DFT results

* Ru(0001) surface with a 1/4 ML p(2×2) oxygen adlayer in hcp hollow sites, surface Ru atom (bonded to 9 Ru, and to N of the adsorbate; 1.1 Å below the adsorbate-free surface's top heavy atom) beside intact adsorbed SiH3(NMe2), surface coverage 0.99 nm⁻²: r²SCAN+rVV10 (remark: at best metastable, as a reacted form is lower) smallest bond length d(Ru–Ru) 2.63 Å, max. Ru-Ru bond distance 2.72 Å, surface–adsorbate Ru–N bond length 2.40 Å